Calculated properties

BMe3 adsorbed on a free monolayer of MoS2 (coverage 0.72 per nm², intact) was studied in r2SCAN+rVV10, where its deformation energy of the surface equals 0.00 eV, its deformation energy of the adsorbate equals 0.02 eV, its interaction energy of the deformed adsorbate and surface equals -0.38 eV and its nonlocal dispersion term of the adsorption energy equals -0.28 eV.
Within rev-vdW-DF2//r2SCAN+rVV10, the etch step *In + *OH + HF(g) + H2O(g) → *In-F + H2O(g) + H2O(g) (HF turning OH into H2O, with H2O as the proton's relay, with its F going to In) on amorphous InGaZnO₄ surface with an OH density of 6.9 nm⁻² (1.16 nm² cell) (remark: not checked against measurements; a barrierless path may exist; a higher saddle may lie on the way; one patch of a glass that a learned potential made; the saddle covers only a later part of the step; the surface is metastable, as it has a lower form) is found to have an activation barrier (from the adsorbed state) of 0.18 eV, a transition-state energy (relative to the separated reactants) of -1.49 eV and an overall barrier (largest rise from any state to a later one, desorption included) of 1.22 eV.